Calculations on the (100) surface plane of La₃Fe₂B₂N₃ (I4/mmm, tetragonal) (3.6 Å thick film) with LDA yield a WF of 2.62 eV.
Calculations on Sc₈TaSbS₄ (Amm2, orthorhombic) with vdW-DF-cx (remark: doubtful: it includes the strain energy of another functional's geometry) yield a formation enthalpy of -1.30 eV/atom.
Calculations on the (010) surface plane of ordered Cd₀.₅Zn₀.₅O (Cmc2₁, orthorhombic) (12.6 Å thick film) with r2SCAN+SOC yield a theoretical direct gap Eg,dir of 0.350 eV.
Calculations on Cs2AgCuBrCl5 (Fmm2) with SevenNet-l3i5 (machine-learned potential) yield a formation enthalpy of -1.14 eV/atom.